Calculated properties

CaAgZnSi2 [I-4m2], neutral Ag vacancy, 25-atom cell; DFT-r2SCAN; density of states within about 0.4 eV of the Fermi energy: 0.222 states/eV per atom